Simulation summary

TaNbPt4Al10 in Cmmm by PBEsol => isotropic aggregate V_S 2.680 km s⁻¹, elastic Debye temperature θ_D 360.8 K
Ta2MoO6(001) in P4_2/mnm, film 4.3 angstroms in thickness by PBEsol+DMFT => largest persistent d-electron local moment in the paramagnet 1.618 Bohr magnetons, largest unscreened (instantaneous) d-shell local moment 2.088 Bohr magnetons
Sc4WRu5 in P4/mmm by SevenNet-l3i5 (machine-learned potential) (remark: without LO-TO splitting) => ω_max(Γ) 258 cm^-1
InGa5PAs5 in P2, Cd_{Ga} defect (site 2 of 3), substituted fraction x = 1/10 by r2SCAN+rVV10 (remark: doubtful) => total magnetic moment per cell 0.330 Bohr magnetons, largest single-site spin moment (m_max) 0.045 Bohr magnetons